* clean anatase TiO2(101) with adsorbed HF, coverage 0.86 per nm², intact: RPBE-D3//r2SCAN+rVV10 (remark: not checked against measurements) energy of adsorption, negative when adsorption is favorable -0.50 eV
* SiCl3I on the Si-terminated (111) surface of C54-phase TiSi2: optB88-vdW//rev-vdW-DF2 (remark: the same calculation in rev-vdW-DF2 missed its lab check) Ead (negative = bound) -0.58 eV, ΔEf [HCl(g)/SiH4(g)/HI(g)/H2(g) reference] -3.67 eV
* CH2CO on δ-Ni2Si(100), Ni-terminated, in the b < a < c axis setting: r2SCAN+rVV10//rev-vdW-DF2 (remark: the same calculation in rev-vdW-DF2 missed its lab check) Ead (negative = bound) -1.65 eV, formation energy relative to CH4(g), H2O(g) and H2(g) 2.64 eV
* Ti(OMe)4 adsorbed on Si(111), with one H on each top Si atom, coverage 0.87 per nm², intact: ωB97M-V//r2SCAN+rVV10 (remark: not checked against measurements; counts from the monomer, though the vapour can be largely dimers) energy of adsorption, negative when adsorption is favorable -0.54 eV
* Si2Cl6 on fluorinated α-Al2O3(0001), bridging F density 15.3 × 10¹⁴ cm⁻², coverage 0.73 per nm², intact: RPBE-D3//r2SCAN+rVV10 (remark: not checked against measurements) energy of adsorption, negative when adsorption is favorable -0.41 eV
* atomic F adsorbed on TiN(111), with a full layer of NH in the places of the next N, coverage 1.08 per nm²: r2SCAN+rVV10 (remark: not checked against measurements; an idealized termination; a bond of the surface opens) energy of adsorption, negative when adsorption is favorable -4.37 eV, adsorption energy with respect to 1/2 F2(g) -3.51 eV
* Al(acac)I2 adsorbed on Al-terminated θ-CuAl2(001), acac: acetylacetonate: r2SCAN+rVV10//rev-vdW-DF2 (remark: the same calculation in rev-vdW-DF2 missed its lab check; an adsorbate has partly split) Ead (negative = bound) -2.29 eV, formation energy relative to Al(s), CH4(g), H2O(g), HI(g) and H2(g) -0.42 eV
* surface-bound CH3C(CH2)CH3 on silicon-terminated tetragonal MoSi2(112): RPBE//rev-vdW-DF2 (remark: the same calculation in rev-vdW-DF2 missed its lab check) Ead (negative = bound) -0.23 eV, ΔEf [CH4(g)/H2(g) reference] 3.45 eV
* MoOCl3 on Mo/N-terminated β-Mo2N(001): r2SCAN+rVV10//rev-vdW-DF2 (remark: the same calculation in rev-vdW-DF2 missed its lab check) Ead (negative = bound) -6.09 eV, formation energy relative to Mo(s), HCl(g), H2O(g) and H2(g) -6.56 eV
* CO2 on Si-terminated Mo5Si3(110): optB88-vdW//rev-vdW-DF2 (remark: the same calculation in rev-vdW-DF2 missed its lab check) Ead (negative = bound) -0.67 eV, formation energy relative to H2O(g), CH4(g) and H2(g) 1.20 eV
* Al(CH3)F2/Ru(0001) adsorption system: RPBE//rev-vdW-DF2 (remark: the same calculation in rev-vdW-DF2 missed its lab check; some starts fell apart, so it may be short-lived) Ead (negative = bound) -0.59 eV, formation energy relative to Al(s), CH4(g), HF(g) and H2(g) -2.47 eV
* H2O on GaAs(110) with OH on all top Ga sites and H on all top As sites, one per site, coverage 0.74 per nm², intact: ωB97M-V//r2SCAN+rVV10 (remark: not checked against measurements; the surface is metastable, as it has a lower form; at best metastable, as a reacted form is lower in r2SCAN+rVV10) energy of adsorption, negative when adsorption is favorable -0.64 eV
* SiMe4 adsorbed on bare RuAl(110), coverage 1.00 per nm², intact: vdW-DF2 (remark: the same calculation in r2SCAN+rVV10 missed its lab check) energy of adsorption, negative when adsorption is favorable -0.44 eV
* hydrogen adatom on the bare monoclinic HfO2 (001) facet, coverage 0.95 per nm²: ωB97M-V//r2SCAN+rVV10 (remark: not checked against measurements; the surface is metastable, as it has a lower form) energy of adsorption, negative when adsorption is favorable -1.41 eV, adsorption energy with respect to 1/2 H2(g) 0.94 eV
* SiHMe3 adsorbed on 4H-SiC(0001), with one H on each top Si atom, coverage 1.02 per nm², intact: r2SCAN+rVV10 (remark: not checked against measurements) energy of adsorption, negative when adsorption is favorable -0.25 eV
* clean NiAl(110) with adsorbed CH2F2, coverage 1.08 per nm², intact: rev-vdW-DF2 (remark: the same calculation in r2SCAN+rVV10 missed its lab check) energy of adsorption, negative when adsorption is favorable -0.20 eV